DFT results

Al3ZnRh4 [I4/mmm, no. 139] / r²SCAN / Rh–Al nearest-neighbor distance: 2.56 angstrom / Rh–Zn nearest-neighbor distance: 2.59 angstrom
Pu2Cs3Br5Cl2 [I4/mmm, no. 139] / r2SCAN+rVV10 / Pu–Cl nearest-neighbor distance: 2.76 angstrom / Pu–Br nearest-neighbor distance: 2.93 angstrom / Cs–Cl nearest-neighbor distance: 3.36 angstrom / Cs–Br nearest-neighbor distance: 3.76 angstrom
Ta4Ru5Sn [P4/mmm] / r²SCAN / Ta–Ru nearest-neighbor distance: 2.73 angstrom / Ru–Sn nearest-neighbor distance: 2.78 angstrom
TmNaCs2Br6 elpasolite / r2SCAN+rVV10 / Tm–Br nearest-neighbor distance: 2.73 angstrom / Na–Br nearest-neighbor distance: 2.84 angstrom / Cs–Br nearest-neighbor distance: 3.94 angstrom
AlTi2B6 [P6/mmm, no. 191] / r²SCAN / closest B–B contact distance: 1.73 angstrom / Ti–B nearest-neighbor distance: 2.35 angstrom / Al–B nearest-neighbor distance: 2.37 angstrom
La6OsCl10 [P-1] / r2SCAN+rVV10 / La–Os nearest-neighbor distance: 2.65 angstrom / La–Cl nearest-neighbor distance: 2.86 angstrom
C13H9ClO2 [P-1, no. 2] / r2SCAN+rVV10 / C–H nearest-neighbor distance: 1.08 angstrom / C–O nearest-neighbor distance: 1.21 angstrom / closest C–C contact distance: 1.38 angstrom / C–Cl nearest-neighbor distance: 1.74 angstrom
Sn4Pd3MnSr2 [P-4m2, no. 115] / r²SCAN / Pd–Sn nearest-neighbor distance: 2.70 angstrom / Mn–Sn nearest-neighbor distance: 2.72 angstrom / Sr–Sn nearest-neighbor distance: 3.49 angstrom